Calculated properties

formula & space group & case & experimental value & method & remark & E$_{vac}$ − E$_{VBM}$ [eV] \\
\hline
boron nitride & P$\bar{6}$m2 & sheet, 3-layer & - & PBEsol & - & 5.85 \\
alpha-NaS & P-62m & (10-10) surface, 17.7 Å film & - & HSE06 & - & 4.43 \\
PtHfSSe$_3$ & Pm & sheet, layer count 1 & - & PBE+D3(BJ) & doubtful & 5.33 \\
GaAl2Sb3 & P3m1 & (11-20) surface, 10.9 Å film & - & HSE06 & - & 5.12 \\
ordered Zr$_{0.5}$Ti$_{0.5}$O$_2$ & Pmn2$_1$ & (100) facet, 7.8 Å slab & - & PBEsol & - & 7.37 \\
Cd$_2$BeSSe$_2$ & Imm2 & (010) facet, 18.4 Å slab & - & PBE & - & 5.41 \\
orthorhombic stannous sulfide & Pnma & sheet, 3-layer & SnS (Pnma): ionisation energy = 4.71 eV (single crystal, 300 K, XPS) & r2SCAN+rVV10 & - & 4.57 \\
boron monoarsenide & Fmm2 & sheet, 3-layer & - & LDA & - & 4.85 \\